Mo2S7TeTi2 (P3m1), neutral S vacancy (V_{S}) (site 4 of 7), 36 atoms per supercell / r2SCAN+D3(BJ) (remark: doubtful) / total magnetic moment per cell 2.398 μ_B
GeSiO4 (P21/c), neutral Ge vacancy, 36-atom cell / r²SCAN / total magnetic moment per cell 3.999 μ_B / maximum atom-resolved spin moment 0.603 μ_B
As2BaO8Ti (P-3), N incorporated on the O sublattice (N_{O}) (4-fold site), site fraction 1/24 / PBEsol+U / total magnetic moment per cell 1 μ_B / maximum atom-resolved spin moment 0.725 μ_B
Br3CuFeI (P1), S incorporated on the Br sublattice (S_{Br}) (site 2 of 3), site fraction 1/12 / r2SCAN+rVV10 / total magnetic moment per cell 1 μ_B / maximum atom-resolved spin moment 3.760 μ_B
lithium niobite (LiNbO2), Sn incorporated on the Nb sublattice (Sn_{Nb}), site fraction 1/8 / r²SCAN (remark: doubtful: the moment doesn't fit the electron count, so bands are partly filled on this k-mesh) / total magnetic moment per cell 0.875 μ_B / maximum atom-resolved spin moment 0.069 μ_B
Ca2O7Ta2 (Fd-3m), Bi incorporated on the Ca sublattice (Bi_{Ca}), site fraction 1/8 / r²SCAN (remark: doubtful: the moment doesn't fit the electron count, so bands are partly filled on this k-mesh) / total magnetic moment per cell 0.556 μ_B / maximum atom-resolved spin moment 0.094 μ_B
InLaSr2Te4 (P2/m), neutral La antisite on the Sr site (La_{Sr}) (site 1 of 2), 32 atoms per supercell / r2SCAN+D3(BJ)-ATM (remark: doubtful) / total magnetic moment per cell 0.332 μ_B / maximum atom-resolved spin moment 0.031 μ_B
I6Mg2V (P-31m), neutral F in an interstitial position (F_{i}), 27 atoms per supercell / r²SCAN / total magnetic moment per cell 8 μ_B / maximum atom-resolved spin moment 2.545 μ_B